Simulation summary

| Compound | System | Method | Remark | Result |
|---|---|---|---|---|
| MFM capacitor at V = 0 (film: Pca21 Hf0.5Zr0.5O2 (111), both electrodes: WN (0001) with N termination) | 6 cation planes thick, ordered alloy, NiAs-type WN strained to fit the film, abrupt single-domain model, polarization counted from cubic fluorite | PBEsol on r²SCAN+rVV10 geometries | the same calculation in HSE06 missed its lab check; an electrode reconstructed | electron barrier height for polarization directed away from the interface 1.50 eV; electron barrier height for polarization directed toward the interface 2.05 eV; hole SBH at the interface on the tail side of the polarization vector 2.52 eV; hole Schottky barrier height with polarization pointing toward the interface 1.97 eV |
| a-InGaZnO (In:Ga:Zn = 10:1:1) | In atom (bonded to 4 O and 1 H; to 6 O without the defect; 1.94 Å from the defect) at an O vacancy holding one H (charge +1; as H on metal; the missing O was bonded to 3 In; nearest metals In at 2.0 Å, In at 2.3 Å, In at 2.4 Å, In at 3.1 Å and In at 3.6 Å) | LAK on r²SCAN geometries | such values missed their lab check, which had only other elements; a learned potential made the glass | ¹¹⁵In quadrupolar coupling constant C_Q -217 MHz |
| pristine Ag(111) surface | etch step HCl(g) → Cl (on 3 Ag) + H (on 3 Ag) (HCl breaking its H-Cl bond), 1.15 nm² cell | r²SCAN+rVV10 | - | change in zero-point energy from the adsorbed state to the transition state -0.10 eV; ZPE correction to the transition-state energy (vs. separated reactants) -0.11 eV; change in zero-point energy on adsorption, before reaction 0 eV; ΔE_ZPE for the reaction, from isolated reactants to product -0.01 eV |
| the gas-phase ion-pair formation e⁻ + TaO2I → TaO2⁺ + I⁻ + e⁻ | - | CCSD(T)//ωB97X-D3(BJ) | not checked against measurements | thermochemical threshold E_th(0 K) 8.76 eV |